Simulation summary

1. alpha-Al₂O₃ (space group R3̄c, no. 167), substitutional tantalum on the aluminum site (TaAl), defect conc. 1E20/cm³, zero charge, 2 unpaired e⁻: PBEsol (partly with r2SCAN force constants) + T-matrix and Boltzmann transport (remark: the same calculation in r2SCAN missed its lab check; leaves out scattering by the defect's spin or reorientation; sensitive to a small gap between the defect's levels) avg. phonon-defect relaxation rate 1/τ_def (f = 2 THz) 6.9 ns⁻¹, avg. phonon-defect relaxation rate 1/τ_def (f = 3 THz) 140 ns⁻¹, avg. phonon-defect relaxation rate 1/τ_def (f = 4 THz) 460 ns⁻¹, avg. phonon-defect relaxation rate 1/τ_def (f = 6 THz) 160 ns⁻¹, avg. phonon-defect relaxation rate 1/τ_def (f = 8 THz) 140 ns⁻¹, avg. phonon-defect relaxation rate 1/τ_def (f = 12 THz) 140 ns⁻¹
2. zinc-blende GaAs (space group F-43m), Ti on Ga's site, charge -1, 2 unpaired electrons, no free-carrier scattering, 1e20 defects/cm³: HSE06 (partly with r2SCAN force constants) + T-matrix and Boltzmann transport (remark: the same calculation in r2SCAN missed its lab check on dopants that give free carriers; the defect's scattering is probably a little low; leaves out scattering by the defect's spin or reorientation; from a small supercell, whose images affect the defect strongly) avg. phonon-defect relaxation rate 1/τ_def (f = 0.5 THz) 0.046 ns⁻¹, avg. phonon-defect relaxation rate 1/τ_def (f = 1 THz) 0.90 ns⁻¹, avg. phonon-defect relaxation rate 1/τ_def (f = 1.5 THz) 7.7 ns⁻¹, avg. phonon-defect relaxation rate 1/τ_def (f = 2 THz) 47 ns⁻¹, avg. phonon-defect relaxation rate 1/τ_def (f = 3 THz) 26 ns⁻¹, avg. phonon-defect relaxation rate 1/τ_def (f = 4 THz) 3.1 ns⁻¹
3. ZnO, substitutional antimony on the zinc site (SbZn), charge state +2, 1 unpaired electron, free-carrier scattering neglected, defect concentration 1 × 10²⁰ cm⁻³: r2SCAN + T-matrix and Boltzmann transport (remark: this method missed its lab check on dopants that give free carriers; the defect's scattering is probably a little low; leaves out scattering by the defect's spin or reorientation) avg. phonon-defect relaxation rate 1/τ_def (f = 1.5 THz) 220 ns⁻¹, avg. phonon-defect relaxation rate 1/τ_def (f = 2 THz) 66 ns⁻¹, avg. phonon-defect relaxation rate 1/τ_def (f = 3 THz) 70 ns⁻¹, avg. phonon-defect relaxation rate 1/τ_def (f = 4 THz) 63 ns⁻¹
4. beta-Ga₂O₃ (space group C2/m, no. 12), arsenic at an interstitial site (Asᵢ), +5 charge state, 1 × 10²⁰ defects per cm³, excluding phonon scattering by free carriers: HSE06 (partly with r2SCAN force constants) + T-matrix and Boltzmann transport (remark: the same calculation in r2SCAN missed its lab check on dopants that give free carriers; the defect's scattering is probably a little low; the longest shear waves are probably too slow) avg. phonon-defect relaxation rate 1/τ_def (f = 1 THz) 5.9 ns⁻¹
5. ZnSe, vacant Zn lattice site, -2 charge state, 1 × 10²⁰ defects per cm³, excluding phonon scattering by free carriers: PBEsol (partly with r2SCAN force constants) + T-matrix and Boltzmann transport (remark: the same calculation in r2SCAN missed its lab check on dopants that give free carriers; the defect's scattering is probably a little low; a lower structure may have been missed; this charge state may not be the stable one) avg. phonon-defect relaxation rate 1/τ_def (f = 0.5 THz) 0.21 ns⁻¹, avg. phonon-defect relaxation rate 1/τ_def (f = 1 THz) 4.5 ns⁻¹, avg. phonon-defect relaxation rate 1/τ_def (f = 1.5 THz) 28 ns⁻¹, avg. phonon-defect relaxation rate 1/τ_def (f = 2 THz) 52 ns⁻¹, avg. phonon-defect relaxation rate 1/τ_def (f = 3 THz) 140 ns⁻¹
6. 4H-SiC, substitutional hydrogen on the carbon site (HC), 4H structure, H off-center at the quasicubic C site, 1×10²⁰ defects per cm³ in the -1 charge state, ignoring scattering by free carriers: PBEsol (partly with r2SCAN force constants) + T-matrix and Boltzmann transport (remark: the same calculation in r2SCAN missed its lab check on dopants that give free carriers; the defect's scattering is probably a little low; from a small supercell, whose images affect the defect strongly; rough, as a distortion around the defect is nearly unstable) avg. phonon-defect relaxation rate 1/τ_def (f = 2 THz) 11 ns⁻¹, avg. phonon-defect relaxation rate 1/τ_def (f = 3 THz) 270 ns⁻¹, avg. phonon-defect relaxation rate 1/τ_def (f = 4 THz) 220 ns⁻¹, avg. phonon-defect relaxation rate 1/τ_def (f = 6 THz) 130 ns⁻¹, avg. phonon-defect relaxation rate 1/τ_def (f = 8 THz) 130 ns⁻¹, avg. phonon-defect relaxation rate 1/τ_def (f = 12 THz) 140 ns⁻¹
7. rutile SnO₂, substitutional gallium on the tin site (GaSn), +1 charge state, 1 × 10²⁰ defects per cm³, excluding phonon scattering by free carriers: r2SCAN + T-matrix and Boltzmann transport (remark: this method missed its lab check on dopants that give free carriers; the defect's scattering is probably a little low) avg. phonon-defect relaxation rate 1/τ_def (f = 1.5 THz) 2.4 ns⁻¹, avg. phonon-defect relaxation rate 1/τ_def (f = 2 THz) 9.6 ns⁻¹, avg. phonon-defect relaxation rate 1/τ_def (f = 3 THz) 67 ns⁻¹, avg. phonon-defect relaxation rate 1/τ_def (f = 4 THz) 69 ns⁻¹, avg. phonon-defect relaxation rate 1/τ_def (f = 6 THz) 100 ns⁻¹, avg. phonon-defect relaxation rate 1/τ_def (f = 8 THz) 99 ns⁻¹
8. diamond (C), zinc on a lattice site (ZnC), defect conc. 1E20/cm³, zero charge, 2 unpaired e⁻: HSE06 (partly with r2SCAN force constants) + T-matrix and Boltzmann transport (remark: the same calculation in r2SCAN missed its lab check; leaves out scattering by the defect's spin or reorientation; rough, as its spin state depends on the k-points) avg. phonon-defect relaxation rate 1/τ_def (f = 4 THz) 92 ns⁻¹, avg. phonon-defect relaxation rate 1/τ_def (f = 6 THz) 150 ns⁻¹, avg. phonon-defect relaxation rate 1/τ_def (f = 8 THz) 330 ns⁻¹, avg. phonon-defect relaxation rate 1/τ_def (f = 12 THz) 310 ns⁻¹, avg. phonon-defect relaxation rate 1/τ_def (f = 16 THz) 160 ns⁻¹, avg. phonon-defect relaxation rate 1/τ_def (f = 24 THz) 130 ns⁻¹
9. bixbyite In₂O₃ (space group Ia3̄, no. 206), carbon at an interstitial site (Cᵢ), +4 charge state, 1 × 10²⁰ defects per cm³, excluding phonon scattering by free carriers: r2SCAN + T-matrix and Boltzmann transport (remark: this method missed its lab check on dopants that give free carriers; the defect's scattering is probably a little low) avg. phonon-defect relaxation rate 1/τ_def (f = 0.5 THz) 0.32 ns⁻¹, avg. phonon-defect relaxation rate 1/τ_def (f = 1 THz) 6.0 ns⁻¹, avg. phonon-defect relaxation rate 1/τ_def (f = 1.5 THz) 41 ns⁻¹, avg. phonon-defect relaxation rate 1/τ_def (f = 2 THz) 140 ns⁻¹, avg. phonon-defect relaxation rate 1/τ_def (f = 3 THz) 170 ns⁻¹, avg. phonon-defect relaxation rate 1/τ_def (f = 4 THz) 150 ns⁻¹
10. zinc-blende InP (space group F-43m), interstitial Al, charge +2, 1 unpaired electron, no free-carrier scattering, 1e20 defects/cm³: HSE06 (partly with r2SCAN force constants) + T-matrix and Boltzmann transport (remark: the same calculation in r2SCAN missed its lab check on dopants that give free carriers; the defect's scattering is probably a little low; leaves out scattering by the defect's spin or reorientation) avg. phonon-defect relaxation rate 1/τ_def (f = 0.5 THz) 0.012 ns⁻¹, avg. phonon-defect relaxation rate 1/τ_def (f = 1 THz) 0.52 ns⁻¹, avg. phonon-defect relaxation rate 1/τ_def (f = 1.5 THz) 14 ns⁻¹, avg. phonon-defect relaxation rate 1/τ_def (f = 2 THz) 67 ns⁻¹, avg. phonon-defect relaxation rate 1/τ_def (f = 3 THz) 73 ns⁻¹
11. zinc-blende InAs (space group F-43m), Co on In's site, charge -1, 3 unpaired electrons, no free-carrier scattering, 1e20 defects/cm³: PBEsol (partly with r2SCAN force constants) + T-matrix and Boltzmann transport (remark: the same calculation in r2SCAN missed its lab check on dopants that give free carriers; the defect's scattering is probably a little low; leaves out scattering by the defect's spin or reorientation; the host's gap nearly or wholly closes in this functional) avg. phonon-defect relaxation rate 1/τ_def (f = 0.5 THz) 0.068 ns⁻¹, avg. phonon-defect relaxation rate 1/τ_def (f = 1 THz) 2.5 ns⁻¹, avg. phonon-defect relaxation rate 1/τ_def (f = 1.5 THz) 33 ns⁻¹, avg. phonon-defect relaxation rate 1/τ_def (f = 2 THz) 54 ns⁻¹
12. MgO, sodium at an interstitial site (Naᵢ), +1 charge state, 1 × 10²⁰ defects per cm³, excluding phonon scattering by free carriers: PBEsol (partly with r2SCAN force constants) + T-matrix and Boltzmann transport (remark: the same calculation in r2SCAN missed its lab check on dopants that give free carriers; the defect's scattering is probably a little low) avg. phonon-defect relaxation rate 1/τ_def (f = 2 THz) 1300 ns⁻¹, avg. phonon-defect relaxation rate 1/τ_def (f = 3 THz) 450 ns⁻¹, avg. phonon-defect relaxation rate 1/τ_def (f = 4 THz) 290 ns⁻¹, avg. phonon-defect relaxation rate 1/τ_def (f = 6 THz) 290 ns⁻¹, avg. phonon-defect relaxation rate 1/τ_def (f = 8 THz) 170 ns⁻¹, avg. phonon-defect relaxation rate 1/τ_def (f = 12 THz) 290 ns⁻¹
13. AlSb (space group F-43m), Mn on Al's site, charge -1, 5 unpaired electrons, no free-carrier scattering, 1e20 defects/cm³: r2SCAN + T-matrix and Boltzmann transport (remark: this method missed its lab check on dopants that give free carriers; the defect's scattering is probably a little low; leaves out scattering by the defect's spin or reorientation) avg. phonon-defect relaxation rate 1/τ_def (f = 0.5 THz) 0.043 ns⁻¹, avg. phonon-defect relaxation rate 1/τ_def (f = 1 THz) 1.1 ns⁻¹, avg. phonon-defect relaxation rate 1/τ_def (f = 1.5 THz) 38 ns⁻¹, avg. phonon-defect relaxation rate 1/τ_def (f = 2 THz) 61 ns⁻¹, avg. phonon-defect relaxation rate 1/τ_def (f = 3 THz) 36 ns⁻¹
14. wurtzite AlN (space group P63mc), Cr on Al's site, charge -1, 4 unpaired electrons, no free-carrier scattering, 1e20 defects/cm³: HSE06 (partly with r2SCAN force constants) + T-matrix and Boltzmann transport (remark: the same calculation in r2SCAN missed its lab check on dopants that give free carriers; the defect's scattering is probably a little low; leaves out scattering by the defect's spin or reorientation) avg. phonon-defect relaxation rate 1/τ_def (f = 2 THz) 1.5 ns⁻¹, avg. phonon-defect relaxation rate 1/τ_def (f = 3 THz) 18 ns⁻¹, avg. phonon-defect relaxation rate 1/τ_def (f = 4 THz) 330 ns⁻¹, avg. phonon-defect relaxation rate 1/τ_def (f = 6 THz) 110 ns⁻¹, avg. phonon-defect relaxation rate 1/τ_def (f = 8 THz) 93 ns⁻¹, avg. phonon-defect relaxation rate 1/τ_def (f = 12 THz) 110 ns⁻¹
15. AlAs, phosphorus at an interstitial site (Pᵢ), -1 charge state, 1 × 10²⁰ defects per cm³, excluding phonon scattering by free carriers: r2SCAN + T-matrix and Boltzmann transport (remark: this method missed its lab check on dopants that give free carriers; the defect's scattering is probably a little low) avg. phonon-defect relaxation rate 1/τ_def (f = 0.5 THz) 0.063 ns⁻¹, avg. phonon-defect relaxation rate 1/τ_def (f = 1 THz) 1.4 ns⁻¹, avg. phonon-defect relaxation rate 1/τ_def (f = 1.5 THz) 12 ns⁻¹, avg. phonon-defect relaxation rate 1/τ_def (f = 2 THz) 89 ns⁻¹, avg. phonon-defect relaxation rate 1/τ_def (f = 3 THz) 88 ns⁻¹, avg. phonon-defect relaxation rate 1/τ_def (f = 4 THz) 69 ns⁻¹
16. zinc-blende Ge₀.₅Si₀.₅, substitutional iridium on the silicon site (IrSi), ordered model, q = +1, n_def = 1×10²⁰ cm⁻³, without phonon-carrier scattering: r2SCAN + T-matrix and Boltzmann transport (remark: this method missed its lab check on dopants that give free carriers; the real, disordered material conducts heat much less well) avg. phonon-defect relaxation rate 1/τ_def (f = 0.5 THz) 0.061 ns⁻¹, avg. phonon-defect relaxation rate 1/τ_def (f = 1 THz) 1.3 ns⁻¹, avg. phonon-defect relaxation rate 1/τ_def (f = 1.5 THz) 16 ns⁻¹, avg. phonon-defect relaxation rate 1/τ_def (f = 2 THz) 240 ns⁻¹, avg. phonon-defect relaxation rate 1/τ_def (f = 3 THz) 60 ns⁻¹, avg. phonon-defect relaxation rate 1/τ_def (f = 4 THz) 58 ns⁻¹